Computed values

crystal	symmetry	case	functional	remark	result
TaRu2Fe(110)	Fm-3m, No. 225	film thickness 6.5 Å	DFT (LDA)	-	density of states within about 0.2 eV of the Fermi energy 1.010 states/eV per atom; spin polarization near the Fermi level -11.46 %; largest local spin magnetic moment μ_spin 2.903 Bohr magnetons
Ta2VMo3	P4/mmm	(101) surface, 9.0 Å film	hybrid DFT (HSE06)	-	density of states within about 0.2 eV of the Fermi energy 0.640 states/eV per atom
Mg6IrPd2	P-3m1, No. 164	-	hybrid DFT (HSE06)	-	density of states within about 0.2 eV of the Fermi energy 0.304 states/eV per atom
CaRhSb2	P4/nmm	(100) surface, 8.6 Å film	BLYP	doubtful	density of states within about 0.2 eV of the Fermi energy 0.374 states/eV per atom
La4RhIn	C2/c	(001) surface, 11.2 Å film	r²SCAN+SOC	-	density of states within about 0.2 eV of the Fermi energy 1.056 states/eV per atom
PtGaGe(110)	F-43m, No. 216	film thickness 4.2 Å	DFT (r2SCAN)	-	density of states within about 0.2 eV of the Fermi energy 0.362 states/eV per atom
MnFeAs(110)	F-43m, No. 216	film thickness 5.7 Å	DFT-PBEsol	doubtful	density of states within about 0.2 eV of the Fermi energy 0.904 states/eV per atom; spin polarization near the Fermi level 46.71 %; largest local spin magnetic moment μ_spin 2.811 Bohr magnetons
MgScS2(11-20)	R-3m, No. 166	film thickness 10.8 Å	HSEsol	-	density of states within about 0.2 eV of the Fermi energy 0.467 states/eV per atom
YPt5Al2	I4/mmm, No. 139	-	DFT (r2SCAN)	-	density of states within about 0.2 eV of the Fermi energy 0.206 states/eV per atom
La3RhNi2Sn3(10-10)	P-62m, No. 189	film thickness 6.4 Å	DFT (r2SCAN)	-	density of states within about 0.2 eV of the Fermi energy 0.692 states/eV per atom
TiNbC2(110)	P4/mmm, No. 123	film thickness 4.4 Å	DFT (r2SCAN)	-	density of states within about 0.2 eV of the Fermi energy 0.342 states/eV per atom
Co2CuAl3(110)	P4/mmm, No. 123	film thickness 4.0 Å	hybrid DFT (HSE06)	-	density of states within about 0.2 eV of the Fermi energy 0.257 states/eV per atom; largest local spin magnetic moment μ_spin 1.722 Bohr magnetons